Calculated properties

When Mn5GaSe8 (space group F-43m) is calculated with HSE06 hybrid DFT, the theoretical bandgap energy is 0.00 eV.

We ran HSE06 hybrid DFT on calcium selenite (CaSeO₃) (space group Pnma) and found that its theoretical bandgap energy is 5.65 eV.

When RhGdAsO (space group P4/nmm) is calculated with r2SCAN meta-GGA, the theoretical bandgap energy is 0.00 eV.

We ran r2SCAN meta-GGA on Au₂AgBaSi (space group P4/mmm) and found that its theoretical bandgap energy is 0.00 eV.

When C₂₈H₃₄CoN₄O₁₂ (space group P1̄) is calculated with r²SCAN+rVV10, the theoretical bandgap energy is 1.71 eV.

We ran HSE06 hybrid DFT on CuLiCs₂F₆ (space group P3̄m1) and found that its theoretical bandgap energy is 4.22 eV.

We ran HSE06 hybrid DFT on AuLaSrTe₂Se (space group Cmcm) and found that its theoretical bandgap energy is 1.50 eV.

When UBa₂Rb₃S₆ (space group C2/m) is calculated with HSE06 hybrid DFT, the theoretical bandgap energy is 2.72 eV.

We ran HSE06 hybrid DFT on K2LiPt2O6 (space group C2/m) and found that its theoretical bandgap energy is 0.18 eV.

When Rh₂GeP (space group P2₁/c) is calculated with r2SCAN meta-GGA, the theoretical bandgap energy is 0.00 eV.

When Mn₂CoTe₄ (space group Fd3̄m) is calculated with HSE06 hybrid DFT, the theoretical bandgap energy is 0.00 eV.

When BaRb₂Cs₃I₆ (space group C2/m) is calculated with r²SCAN+rVV10, the theoretical bandgap energy is 0.00 eV.

When CoRbCs₂H₆ (space group Fm3̄m) is calculated with HSE06 hybrid DFT, the theoretical bandgap energy is 4.23 eV.

When CsBa2PuO6 (space group P21/c) is calculated with HSE06 hybrid DFT, the theoretical bandgap energy is 3.23 eV.

We ran HSE06 hybrid DFT on VRb₅O₄F₂ (space group Amm2) and found that its theoretical bandgap energy is 5.18 eV.

We ran HSE06 hybrid DFT on Dy₂TbRb₃O₆ (space group C2/m) (remark: 4f levels left out) and found that its theoretical bandgap energy is 5.06 eV.

When TbLaTl₂Se₄ (space group P2/m) is calculated with HSE06 hybrid DFT (remark: 4f levels left out), the theoretical bandgap energy is 1.77 eV.

When Re₃TlSe₄Cl₂ (space group P1̄) is calculated with HSE06 hybrid DFT, the theoretical bandgap energy is 2.19 eV.

We ran r2SCAN meta-GGA on Sn₂In₃Mg₂ (space group P1̄) and found that its theoretical bandgap energy is 0.00 eV.

When Ni₃Mn₂TiP₆O₂₄ (space group P1) is calculated with HSE06 hybrid DFT, the theoretical bandgap energy is 1.34 eV.

When ZnCuBi₂Ba₂F₁₄ (space group C2/c) is calculated with r²SCAN+U, the theoretical bandgap energy is 3.13 eV.

We ran HSE06 hybrid DFT on CuCl (space group Pa-3) and found that its theoretical bandgap energy is 2.18 eV. As measured, CuCl (γ) has a band gap of 3.4 eV (direct).

When InLiK₂P₂ (space group Ibam) is calculated with HSE06 hybrid DFT, the theoretical bandgap energy is 2.07 eV.

We ran HSE06 hybrid DFT on InY₂K₃S₆ (space group C2/m) and found that its theoretical bandgap energy is 2.99 eV.